Calculated properties

1. PdSe (space group Fm-3m): PBEsol bulk modulus K 131 GPa
2. LiFeH4 (space group No. 65): LAK (remark: doubtful: it includes the strain energy of another functional's geometry) formation enthalpy 0.10 eV atom⁻¹
3. IrNiSi4 (space group No. 166): PBE density of electronic states g(E) within roughly 0.2 eV on either side of the Fermi level 0.228 states/eV per atom
4. Ta2Si3C5 (space group No. 156): MACE-MPA-0 (machine-learned potential) (remark: without LO-TO splitting) highest phonon wavenumber at q = 0 (without LO–TO splitting) 776 1/cm